Task: estimate the r²SCAN+D3(BJ) result for Pt5Se6Te4 (P-3m1) (+1.5% uniaxial strain along [1-100]).
Answer: atomic volume 22.2 Å^3/atom

Task: estimate the r2SCAN meta-GGA result for SrCaNI (P6_3mc).
Answer: electron effective mass m* 0.68 m₀

Q: What does MACE-MPA-0 (machine-learned potential) give for the tin selenide Sn3Se4 (C2/m) (-1% biaxial strain in the (001) plane)?
A: The strain-induced change in total energy is 0.921 meV/atom and the average in-plane stress (tensile positive) is -0.502 GPa.

Task: estimate the DFT (PBEsol) result for the Pd-Pt-Au-Zn compound Pd2PtAuZn (Cmcm).
Answer: incompressibility 199 GPa

Task: estimate the r2SCAN meta-GGA result for ψ-Au3In2 (+1.6% biaxial strain in the (10-10) plane, other dimensions held).
Answer: DOS within ~0.2 eV of EF 0.270 states/eV per atom, strain-induced change in total energy 5.699 meV/atom and average in-plane stress (tensile positive) 2.550 GPa

Task: estimate the DFT (PBEsol) result for Sn4GeTe5 (I4).
Answer: calculated band gap Eg 0.26 eV

Q: What does r²SCAN+D3(BJ) give for C6Cl2N4S2 (P2_1/c) (at 2 GPa)?
A: The electron effective mass m* is 1.47 m₀.

Task: estimate the r2SCAN meta-GGA result for the strontium oxide SrO (P6_3/mmc) (+1% biaxial strain in the (11-20) plane) (remark: doubtful).
Answer: electron effective mass m* 0.72 m₀
As measured, unstrained SrO (Fm-3m) has an electron mass of 0.77 m_e (polaron, Hall mobility).